DFT results

When an In atom (bonded to 6 O; 3.62 Å from the defect) at interstitial H (charge -1; as a hydroxyl; nearest metals Ga at 2.3 Å, Ga at 2.4 Å, Ga at 2.7 Å, Zn at 2.7 Å and Zn at 2.7 Å) in a-InGaZnO4 is calculated with r2SCAN (remark: not checked against measurements; a learned potential made the glass; the structure isn't a minimum in HSE06; it may ionize in a larger cell; metals trap two of the electrons, and in HSE06 such forms are almost never as stable as charge +1; includes a lasting rearrangement of the glass; without the cell's charged background, about 0.2 eV higher per unit of positive charge; with the core hole its sign may differ), the In 1s binding energy shift without final-state effects, relative to the In average in the defect-free film is -0.09 eV and the initial-state In 1s core-level binding energy shift relative to the same atom in the defect-free structure is 0.21 eV.
When an In atom (bonded to 6 O; 3.24 Å from the defect) at an O vacancy holding one H (charge -1; as H on metal; the missing O was bonded to 3 In; nearest metals In at 1.8 Å, In at 1.9 Å, In at 2.1 Å, Ga at 3.5 Å and In at 3.7 Å) in amorphous 3:1:1 indium-gallium-zinc oxide is calculated with r2SCAN (remark: not checked against measurements; a learned potential made the glass; it may ionize in a larger cell; metals trap two of the electrons, and in HSE06 such forms are almost never as stable as charge +1; without the cell's charged background, about 0.2 eV higher per unit of positive charge; with the core hole its sign may differ), the In 1s binding energy shift without final-state effects, relative to the In average in the defect-free film is 0.22 eV and the initial-state In 1s core-level binding energy shift relative to the same atom in the defect-free structure is 0.18 eV.
When an In atom (bonded to 5 O; 3.72 Å from the defect) at an O vacancy holding one H (charge +1; as H on metal; the missing O was bonded to 3 In and 1 Ga; nearest metals In at 2.0 Å, Ga at 2.0 Å, In at 2.7 Å, In at 3.3 Å and Ga at 3.6 Å) in amorphous 2:1:1 indium-gallium-zinc oxide is calculated with r2SCAN (remark: not checked against measurements; a learned potential made the glass; without the cell's charged background, about 0.2 eV higher per unit of positive charge; with the core hole its sign may differ), the In 1s binding energy shift without final-state effects, relative to the In average in the defect-free film is -0.66 eV and the initial-state In 1s core-level binding energy shift relative to the same atom in the defect-free structure is -0.01 eV.